First-principles data

PET-OMat-S (machine-learned potential) run on PbFe2Ba3O9 [P-3m1, trigonal] (remark: without LO-TO splitting) finished: highest optical phonon frequency at Γ = 582 cm^-1
SevenNet-l3i5 (machine-learned potential) run on Ba2Cu2BiSbF2 [P4mm] (remark: without LO-TO splitting) finished: highest optical phonon frequency at Γ = 204 cm^-1
PET-OMAD-S (machine-learned potential) run on In2BAl2N5 [I-4m2, tetragonal] (remark: without LO-TO splitting) finished: highest optical phonon frequency at Γ = 894 cm^-1
MACE-MPA-0 (machine-learned potential) run on TiNbMn4 [F-43m] (remark: without LO-TO splitting) finished: highest optical phonon frequency at Γ = 296 cm^-1
PET-OMat-S (machine-learned potential) run on Mg2BeCd3Se6 [P3m1] (remark: without LO-TO splitting) finished: highest optical phonon frequency at Γ = 514 cm^-1
DFT-r2SCAN run on Au3Ge [Imm2] (remark: without LO-TO splitting) finished: highest optical phonon frequency at Γ = 199 cm^-1
PET-OMat-S (machine-learned potential) run on In3Al3N3P2As [P1, triclinic] (remark: without LO-TO splitting) finished: highest optical phonon frequency at Γ = 626 cm^-1
SevenNet-0+D3(BJ) (machine-learned potential) run on CrNa3O8 [I-42m, tetragonal] (remark: without LO-TO splitting) finished: highest optical phonon frequency at Γ = 916 cm^-1
PET-MAD-S 1.6+D3(BJ) (machine-learned potential) run on MgLi2Cl4 [Cmmm, orthorhombic] (remark: without LO-TO splitting) finished: highest optical phonon frequency at Γ = 396 cm^-1
PET-OMat-S (machine-learned potential) run on ZnHgMg2Se4 [R3m, rhombohedral] (remark: without LO-TO splitting) finished: highest optical phonon frequency at Γ = 306 cm^-1
rev-vdW-DF2 run on TlGaSSe [P3m1] (remark: without LO-TO splitting) finished: highest optical phonon frequency at Γ = 270 cm^-1
DFT-PBEsol run on In2AlAs3 [Cmcm] (remark: without LO-TO splitting) finished: highest optical phonon frequency at Γ = 268 cm^-1
PET-OMat-S (machine-learned potential) run on Pt2YSi [P63/mmc, hexagonal] (remark: without LO-TO splitting) finished: highest optical phonon frequency at Γ = 269 cm^-1
PET-OMat-S (machine-learned potential) run on Hg3Mg2S4Se [I-4m2, tetragonal] (remark: without LO-TO splitting) finished: highest optical phonon frequency at Γ = 337 cm^-1
MACE-MPA-0 (machine-learned potential) run on Sc4FeCu3 [Pmmm] (remark: without LO-TO splitting) finished: highest optical phonon frequency at Γ = 207 cm^-1
EAM (force field) run on Co7Pt3 [Amm2, orthorhombic] (remark: without LO-TO splitting) finished: highest optical phonon frequency at Γ = 282 cm^-1